First-principles data

MgAg2GeSe4 in I-42m, #121 by PET-OMAD-S (machine-learned potential) → average volume per atom 25.3 Å³/atom
zincblende MgSe, -0.8% isotropic strain within the (001) plane by DD-r²SCANH → computed smallest valence-to-conduction band gap at the same k-point 4.478 eV [experimental value: unstrained MgSe (zinc blende, F-43m): band gap = 4.05 eV (300 K)]
BaO2 in Cmcm, #63, uniaxial [010] strain of -3.6% by DFT-HSE06 → computed Eg 4.30 eV
CaCu2Si in R-3m, #166 by optB86b-vdW → formation energy from the elements -0.30 eV atom⁻¹
HgIn4As4Se in R3m, #160 by SevenNet-l3i5+D3(BJ) (machine-learned potential) → average volume per atom 28.8 Å³/atom
KSeO2Br in P21/m, #11 by RS-DDH → computed Eg 2.82 eV
Hf3ZrIr4As4 in P-43m, #215 by BEEF-vdW → Voigt–Reuss–Hill shear modulus 56.08 GPa, modulus of elasticity (Hill average) 150.1 GPa, maximum zone-centre vibrational frequency of the computational cell 228.0 1/cm, energy of mixing ΔE_mix (reference states: ZrIrAs and HfIrAs, both in space group F-43m) -0.416 meV atom⁻¹, isotropic Poisson ratio (VRH) 0.339, polycrystalline longitudinal elastic wave velocity vl 4.360 km s⁻¹
ZnScGaSe3Te in P1, #1 by DFT-r2SCAN → static dielectric constant 10.1
YMnRuSi2 in I-4m2 by MACE-MPA-0 (machine-learned potential) → average volume per atom 16.4 Å³/atom
CsZn4BiAs2 in P4/mmm, #123, at 1.5 GPa by DFT-r2SCAN → frequency of the lowest Γ-point optical mode (negative values denote imaginary frequencies) -44.26 1/cm
BaSrZn4In2Ga2 in Amm2, #38 by r²SCAN+rVV10+SOC → average volume per atom 22.6 Å³/atom
Nb2Si in I4/mcm, #140 by DFT-PBEsol → C33 297.0 GPa, C44 121.9 GPa, isotropic Poisson ratio (VRH) 0.283, polycrystalline longitudinal elastic wave velocity vl 6.789 km s⁻¹, polycrystalline shear wave velocity 3.738 km s⁻¹, ΘD (elastic) 492.6 K